At the DD-PBE0 on HSE06 geometries level, Al on Zr's site in HfZrO4 (Pc) (polar orthorhombic phase, Hf and Zr in alternate (001) planes, charge +1, spin 1, about C1 symmetry, nucleus: Zr with 7 O at 2.00 to 2.51 Å, 2.51 Å from the atom with the most spin) (remark: a lower, rearranged state exists; the isotropic part is numerically unsure by about 3 MHz; the isotropic part lacks core polarization) shows an isotropic component of the ⁹¹Zr hyperfine tensor of 2.18 MHz.
At the PBEsol on HSE06 geometries level, Sn on Zr's site in monoclinic ZrO2 (P21/c) (charge +1, spin 1/2, about C1 symmetry, nucleus: Zr with 7 O at 2.04 to 2.25 Å, 2.22 Å from the atom with the most spin) (remark: the isotropic part is numerically unsure by about 3 MHz; the isotropic part lacks core polarization) shows an isotropic component of the ⁹¹Zr hyperfine tensor of 5.88 MHz.